Computed values

W on Hf's site near the interface of amorphous HfO2 on monolayer WSe2, 3.4 Å into the amorphous HfO2 from interface 1, at a site bonded to 6 O by HSE06+D3(BJ) (remark: one site in one model; this method missed its lab check) → transition level above valence band of amorphous HfO2 (+1/0) 3.61 eV, transition level below conduction band of amorphous HfO2 (+1/0) 1.95 eV
Si substituting for Hf near the a-HfO2/a-SiO2 interface, 7-coordinated site (all O) in amorphous HfO2, 0.3 Å away from interface 2 by HISS (remark: one site in one model; a metastable level in HSE06; not converged with the cell's size; the same calculation in HSE06 missed its lab check) → transition level above valence band of amorphous HfO2 (-1/-2) 5.32 eV
Ga-site vacancy close to the HfO2/GaN(0001) interface, 6.1 Å into GaN from interface 1, Ga-face GaN (0001) / HfO2, 4-fold N coordination by HSE06 (remark: one site in one model; not converged with the cell's size; an unsure charge correction; this method missed its lab check) → transition level above valence band of amorphous HfO2 (-2/-3) 2.77 eV, transition level below conduction band of amorphous HfO2 (-2/-3) 2.79 eV
Al substituting for Hf near the a-HfO2/a-Al2O3 interface, 6-coordinated site (all O) in amorphous HfO2, 2.2 Å away from interface 2 by HSE06 (remark: one site in one model; a metastable level; not converged with the cell's size; this method missed its lab check) → transition level above valence band of amorphous HfO2 (0/-1) 1.34 eV, transition level below conduction band of amorphous HfO2 (0/-1) 4.21 eV, transition level above valence band of amorphous Al2O3 (0/-1) 1.09 eV, transition level below conduction band of amorphous Al2O3 (0/-1) 4.35 eV